First-principles data

Al-doped Cu(111)/bcc Ta(110) coincidence interface, 1 solute per 0.78 nm², 14:10 surface unit cell match, twist angle 10.2°, Ta strain 3.1% and -2.7%
functional: r2SCAN meta-GGA
remark: not checked against measurements; an idealized interface, with no sites tried inside the Ta
minimum segregation energy over all sites, relative to a substitutional site in bulk Cu (negative if bound): -0.10 eV

wurtzite AlN with Be on 4.17% of the cation sites and Ge on 4.17% of the cation sites, stress-free, one quasi-random Al44Be2Ge2N48 cell
functional: r²SCAN+rVV10
static dielectric constant perpendicular to c at fixed strain: 7.97
static relative permittivity ε_r along c at constant strain: 9.36

molecular O2 at an interstitial site in a-InGaZnO4 generated with a cooling rate of 270 K/ps, next to a void, where at charge 0 it settles as molecular O2 in the triplet state, both O atoms lacking bonds to metal cations
functional: HISS
remark: a learned potential made the glass; not checked against measurements, and a related check on crystals missed; one site in one model
(0/2-) charge transition level below the CBM: 1.03 eV
(0/1-) charge transition level below the CBM: 1.48 eV
(1-/2-) charge transition level below the CBM: 0.58 eV

gas-phase reaction RuCp2 + HF → RuCpF + CpH
functional: r²SCAN-D4//PBE0-D3(BJ)
remark: not checked against measurements; the saddle lies below the separated products; the barrier from the reactants' complex may be much higher
enthalpy of activation at 298 K (one step, relative to separated reactants): 145.3 kJ/mol

Si(OH)3-H + CH3CO3H reaction (Si–H oxidation, aqueous), stepwise oxidative pathway, 1 M etchant, 3 added explicit waters
functional: r²SCAN-D4/SMD//B3LYP-D4
remark: this method missed its lab check
largest free energy barrier at 25 °C measured from the reactants or any preceding minimum: 54.3 kJ/mol
log₁₀(k_TST/s⁻¹) per bond (25 °C, [etchant] = 1 M): 3.3

4H-polytype SiC, (000-1) surface with bilayer steps, remaining dangling bonds terminated by H, reaction SiH3* + H* → SiH2* + H2(g) (elimination from an adsorbed fragment; the group's H leaves with the other site's H) at two neighbouring atoms of a step's edge (Si-SiH3 and Si-H), surface supercell of 2.62 nm²
functional: r²SCAN+rVV10
R(H-H) in the transition-state geometry, new bond: 0.77 Å
TS bond length of the shorter of the two Si–H bonds that are cleaved: 2.39 Å
TS bond length of the longer of the two Si–H bonds that are cleaved: 2.73 Å
lower limit of the transition-state imaginary frequency: 476 1/cm

HfCl4 adsorbed on GaN(10-10), with one F on each top Ga and one H on each top N, coverage 1.01 per nm², reacted: HfFCl4 (with F from the surface, on F and Ga)
functional: HSE06-D3//r²SCAN+rVV10
remark: not checked against measurements; other products may be lower
adsorption energy with surface reaction, referenced to the gas-phase molecule (exothermic negative): -1.83 eV

slab model of the orthorhombic Pbcn ZrO2 (100) surface (free-standing, 2 cation layers), clean slab, indexed to a 5.0 × 5.6 × 5.2 Å bulk cell
functional: LDA on r²SCAN+rVV10 geometries
remark: not checked against measurements; the Pbcn crystal isn't quite a minimum; the film left that phase as it relaxed, and what it became depends on the search
surface excess energy per unit area relative to the parent crystal, averaged over both sides: 1.367 J m⁻²
total energy relative to the bulk m-phase (P21/c): 1439.6 meV per cation
magnitude of the vacuum-level step across the film: 0.00 eV